[PBE] SrGeMoO6 in P312: elastic constant C13 = 49.52 GPa, elastic constant C33 = 106.9 GPa, elastic constant C44 = 34.07 GPa, Poisson's ratio (Hill average) = 0.322, longitudinal speed of sound in a polycrystal = 5.610 km/s, transverse speed of sound in a polycrystal = 2.872 km/s
[PBE0@PBE] β-Si3N4 in P63/m, (0001) surface, 7.3 Å film: electron affinity = 3.05 eV [experimental value: Si3N4 (amorphous): electron affinity 2 eV]